Computed values

## LaNiF5 (lanthanum nickel fluoride) (C2/c)
r2SCAN+U results
remark: without LO-TO splitting
ω_max(Γ): 524 cm-1

## GeMn2O4 (Pnma)
r2SCAN+U results
root-mean-square displacement of Mn along one axis at 298 K: 0.086 Å
root-mean-square displacement of Ge along one axis at 298 K: 0.071 Å
root-mean-square displacement of O along one axis at 298 K: 0.087 Å

## chalcopyrite AlCuSe2, at 600 K
r2SCAN results
κ_L along a: 2.4 W m-1 K-1
LTC along the b-axis: 2.4 W m-1 K-1
phonon thermal conductivity parallel to c: 2.7 W m-1 K-1

## INbO2 (Pnma), conduction-band electrons
HSE06 with spin–orbit coupling results
S (900 K, doping 1e+18 cm⁻³): -702 uV/K
S (900 K, doping 1e+19 cm⁻³): -505 uV/K
S (900 K, doping 1e+20 cm⁻³): -315 uV/K
S (900 K, doping 1e+21 cm⁻³): -162 uV/K

## Ag2SiTe3 (Cc), electrons
HSE06 with spin–orbit coupling results
S (900 K, doping 1e+18 cm⁻³): -504 uV/K
S (900 K, doping 1e+19 cm⁻³): -329 uV/K
S (900 K, doping 1e+20 cm⁻³): -199 uV/K
S (900 K, doping 1e+21 cm⁻³): -85 uV/K

## chalcopyrite MgP2Sn, conduction-band electrons
HSE06 with spin–orbit coupling results
S (900 K, doping 1e+18 cm⁻³): -568 uV/K
S (900 K, doping 1e+19 cm⁻³): -383 uV/K
S (900 K, doping 1e+20 cm⁻³): -253 uV/K
S (900 K, doping 1e+21 cm⁻³): -146 uV/K

## β-K2Te2, at 300 K
r2SCAN+rVV10 results
κ_L along a: 0.63 W m-1 K-1
LTC along the b-axis: 0.63 W m-1 K-1
phonon thermal conductivity parallel to c: 0.45 W m-1 K-1

## Cu2CdGeTe4 (I-42m), at 300 K
r2SCAN+rVV10 results
cubic anharmonicity of the forces at classical thermal amplitudes as a percentage of the harmonic term: 22
percentage share of four-phonon interactions in the scattering of heat-conducting phonons: 18
coherence contribution to lattice thermal conductivity in percent: 2

## ordered MgSe0.5S0.5 (I-42d), hole-type charge carriers
r2SCAN with spin–orbit coupling results
S (300 K, doping 1e+18 cm⁻³): 642 uV/K
S (300 K, doping 1e+19 cm⁻³): 446 uV/K
S (300 K, doping 1e+20 cm⁻³): 263 uV/K
S (300 K, doping 1e+21 cm⁻³): 114 uV/K

## Ba3O11Te4 (P-1)
r2SCAN results
heat capacity per unit mass at constant volume and 298 K: 0.334 J g⁻¹ K⁻¹

## TlGaTe2 (thallium gallium telluride) (I4/mcm)
r2SCAN and r2SCAN+rVV10 results
optical dielectric constant: 11.7
vibrational part of the static dielectric constant: 19.8
refraction index: 3.42
n_max − n_min: 0.160
sub-gap reflectivity R: 0.300
electronic polarizability volume: 22.8 Å³ per formula unit

## RbI3 (Pnma)
r2SCAN and r2SCAN+rVV10 results
static dielectric constant κ: 8